Calculated properties

Within DFT-PBE, AuCo3(111) surface (Pm-3m) (4.2 Å thick film) (remark: doubtful: it includes the strain energy of another functional's geometry) is found to have a surface energy of 1.72 J/m².